First-principles data

MoGaAl4 (P6_322)
functional: r²SCAN
ρλ along the worst axis: 30.1 ×10⁻¹⁶ Ω m²

YAs3S6 (P2_1/m)
functional: r2SCAN+rVV10
energy separation ΔE to the next valence band: 0.27 eV

CaLa3Se4 (Pm-3m)
functional: r2SCAN+rVV10
ε_2 at 0.5 eV excluding the intraband (Drude) term: 8.5
ε_2 at 0.75 eV excluding the intraband (Drude) term: 4.3
ε_2 at 1 eV excluding the intraband (Drude) term: 1.3
ε_2 at 1.25 eV excluding the intraband (Drude) term: 1.2
ε_2 at 1.5 eV excluding the intraband (Drude) term: 1.4
ε_2 at 2 eV excluding the intraband (Drude) term: 2.3

Mn5NiRh4 (P4/mmm)
functional: r²SCAN
shortest Mn–Ni bond length: 2.57 Å
shortest Mn–Rh bond length: 2.61 Å

TaV4Ru5 (P4/mmm)
functional: r²SCAN
mean Bader effective charge Q_B of Ta: 0.98 e
mean Bader effective charge Q_B of V: 1.13 e
mean Bader effective charge Q_B of Ru: -1.10 e

Sc6GeSe5 (C2/m)
functional: r²SCAN
reflectance at a wavelength of 450 nm: 29 %
reflectance at a wavelength of 550 nm: 27 %
reflectance at a wavelength of 633 nm: 19 %
reflectance at a wavelength of 650 nm: 19 %

Gd2AuAl6Si4 (R-3m)
functional: r²SCAN
reflectance at a wavelength of 450 nm: 48 %
reflectance at a wavelength of 550 nm: 47 %
reflectance at a wavelength of 633 nm: 49 %
reflectance at a wavelength of 650 nm: 49 %

LuNbB4 (P6/mmm)
functional: r²SCAN
main component V_zz of the EFG tensor at Lu: 6.23 ×10²¹ V/m²
η_Q(Lu): 0.00
magnitude of C_Q(Lu): 525 MHz
maximum lutetium nuclear quadrupole resonance (NQR) frequency: 113 MHz
main component V_zz of the EFG tensor at Nb: 2.01 ×10²¹ V/m²
η_Q(Nb): 0.00

CaIn6Sn5 (Immm)
functional: r²SCAN
real part of the dielectric function at 633 nm: -37
Im(ε) at 633 nm: 30

C17H13FO4S (P-1)
functional: HSE
calculated minimum direct band gap: 2.97 eV
calculated band gap including spin-orbit coupling: 2.87 eV

CaFe2I8 (C2/m)
functional: r2SCAN+U+rVV10
shortest Fe–I bond length: 2.51 Å
shortest Ca–I bond length: 3.11 Å

LiMgPdSn-type TiFeCoAl
functional: r²SCAN
C11: 405 GPa
C12: 108 GPa
C44: 150 GPa